DFT-HSE06 predicts that a (100)-oriented Al2GaIn2As5 surface (C2, no. 5) (slab thickness = 13.9 Å) has a valence band maximum below the vacuum level of 5.0 eV.
DFT-HSE06 predicts that a (100)-oriented GeSi3 surface (Pmmn, no. 59) (5.8 Å slab, dangling bonds saturated with H) has a valence band maximum below the vacuum level of 5.2 eV.